First-principles data

When Ge5Si3 [P3m1] (+1.5% biaxial strain in the (0001) plane) is calculated with DFT (PBE), the lattice constant a is 4.037 Å, the lattice constant c is 13.00 Å, the density is 4.049 g/cm³, the mean distance to the nearest neighbour is 2.436 Å, the shortest distance from Si to its first shell of neighbours is 2.418 Å and the longest distance from Si to its first shell of neighbours is 2.460 Å. When a sheet of BN (+1% biaxial strain in its plane) is calculated with PET-MAD-S 1.6 (machine-learned potential), the energy relative to the unstrained cell is 5.239 meV/atom and the mean in-plane stress, positive in tension is 3.020 N/m. When Mo2CoCsO8 [No. 2] is calculated with PBE+U, the lattice constant a is 5.588 Å, the lattice constant b is 5.627 Å and the lattice constant c is 8.477 Å. When AgLiNb2O6 [R3] (on the lattice of NaLiNb2O6) is calculated with mBJ (remark: doubtful), the hole mass (harmonic mean over directions) is 2.564 m_e. When AlIn3Sc3N7 [No. 8] is calculated with DFT (PBE), the mean electron mass is 0.48 m_e. When CoHgOSe [No. 156] is calculated with DFT (PBEsol) (remark: not the ground state; doubtful), the density is 8.692 g/cm³. When a 2D form of Pb3CaI8 (+0.75% biaxial strain in its plane) is calculated with r2SCAN+rVV10 (remark: without LO-TO splitting), the top optical phonon is 177 cm-1. When Ga3AlSbAs3 [Pm] is calculated with SevenNet-0 (machine-learned potential), the energy of formation is -0.32 eV/atom. We ran DFT (PBEsol) on a sheet of GaTe and found that its mean distance to the nearest neighbour is 2.551 Å, its height between the outermost atoms is 4.989 Å, its lattice constant a is 4.052 Å and its mean distance from the Te site to its 3 nearest neighbours is 2.665 Å. We ran AM05 on VAlC2 [No. 156] and found that its net moment is 0.00 μB/atom. We ran DFT (PBEsol) on GeSb2Te4 [No. 119] (at 1 GPa) and found that its change in volume is -2.011 %. We ran DFT (PBE) on La3Ag3Si2Ge [P-6] (+1% biaxial strain in the (0001) plane, other dimensions held) (remark: doubtful) and found that its density of states within about 0.2 eV of the Fermi level is 0.160 states/eV per atom. We ran r2SCAN meta-GGA on Pd2GeIn [C222] (at 10 GPa) and found that its lattice constant a is 2.909 Å, its lattice constant b is 8.519 Å, its lattice constant c is 5.208 Å, its density is 10.30 g/cm³, its mean distance to the nearest neighbour is 2.581 Å and its shortest distance from Pd to its first shell of neighbours is 2.561 Å. When full-Heusler GaZrCo2 [No. 225] is calculated with r2SCAN meta-GGA, the elastic Debye temperature is 429.9 K. We ran vdW-DF-cx on ordered Hf0.5Zr0.5O2 [No. 59] (-1% biaxial strain in the (001) plane) and found that its mean electron mass is 0.94 m_e. When Nb2TaP3 [No. 43] (-0.75% biaxial strain in the (001) plane) is calculated with PET-OMAD-S (machine-learned potential), the volume is 15.4 Å³/atom. We ran r2SCAN meta-GGA on K2Na2OI2 [I4/mmm] (+3.6% shear strain between [100] and [001]) and found that its calculated smallest direct gap is 1.993 eV. We ran DFT-LDA on ordered In0.5Ga0.5Se0.75Te0.25 [No. 156] (remark: doubtful: the gap is so narrow that the bands may be crossed or inverted) and found that its calculated smallest direct gap is 0.054 eV. We ran r2SCAN meta-GGA on TaScBa2O6 [No. 123] (-3.6% biaxial strain in the (001) plane, other dimensions held) and found that its energy relative to the unstrained cell is 54.02 meV/atom and its mean in-plane stress, positive in tension is -18.94 GPa. We ran r2SCAN meta-GGA on cubic In2Ge2O7 and found that its hole mass (harmonic mean over directions) is 1.878 m_e. When Pb2TiSnO6 [P4mm] is calculated with revTPSS (remark: doubtful: it includes the strain energy of another functional's geometry), the energy of formation is -1.93 eV/atom. When Sn2Cu3Ag2Pd [No. 6] (+4.5% shear strain between [010] and [001]) is calculated with PET-OMAD-S (machine-learned potential), the energy relative to the unstrained cell is 4.151 meV/atom and the shear stress is 1.794 GPa. We ran DFT (PBEsol) on GaAlSe3 [No. 12] (remark: doubtful) and found that its density of states within about 0.2 eV of the Fermi level is 0.054 states/eV per atom. We ran DFT (PBE) on HfCaO2S [No. 123] (at 6 GPa) and found that its calculated smallest direct gap is 2.766 eV.